First-principles data

Sb₂POCl (space group P4/nmm), (100) face, 7.8 Å thick by PBE (remark: doubtful: it includes the strain energy of another functional's geometry) → surface energy 0.08 J/m²
PtNiSi₂ (space group Pmc2₁), (010) face, 11.7 Å thick by PET-OMat-S (machine-learned potential) → surface energy 1.84 J/m²
Sc₅AlN₆ (space group C2/m), (100) face, 13.2 Å thick by PBE (remark: doubtful: it includes the strain energy of another functional's geometry) → surface energy 1.02 J/m²
IrPtSi2 (space group Pmn21), (100) surface, 5.3 Å film by WC (remark: doubtful: it includes the strain energy of another functional's geometry) → surface energy 2.09 J/m²
LiGaO2 (space group I41/amd), (001) surface, 8.5 Å film by r2SCAN (remark: doubtful: it includes the strain energy of another functional's geometry) → surface energy 1.24 J/m²
KLuF4 (space group R-3m), (11-20) surface, 3.9 Å film by PBEsol → surface energy 0.26 J/m²
Na₄SnS₄ (sodium orthothiostannate) (space group P4̄2₁c), (001) face, 3.5 Å thick by LDA (remark: doubtful: it includes the strain energy of another functional's geometry) → surface energy 0.41 J/m²
PdSe2 (space group Pa-3), (001) surface, 12.5 Å film by PBEsol (remark: doubtful: it includes the strain energy of another functional's geometry) → surface energy 0.47 J/m²